When an O self-interstitial next to substitutional Al on the Y site (O_i–Al_Y) in bixbyite Y2O3 (defect charge 0, C1 point symmetry) is calculated with HSE06 at r2SCAN's lattice, the bond length O-O (at the defect) is 1.451 Å and the mean distance from Al to 2 O neighbours (for the defect's Al) is 1.856 Å.
When an O self-interstitial next to substitutional Zr on the Hf site (O_i–Zr_Hf) in polar orthorhombic HfO2 in Pca21 (C1-symmetric defect at the 3-fold O site, q = 0) is calculated with HSE06 at r2SCAN's lattice, the bond length O-O (at the defect) is 1.418 Å.